Computed values

Formula  Case  Theory  Remark  Switching barrier [meV per formula unit]
polar orthorhombic (Pca21) HfO2 with La on 6.25% of the cation sites and compensating vacancies on 1.56% of the O sites  (001) film at 0% biaxial strain, one quasi-random Hf30La2O63 cell, lowest unconstrained path found for polarization reversal in 32 formula units  HSE06 on r2SCAN+rVV10 geometries  not checked against measurements  23.0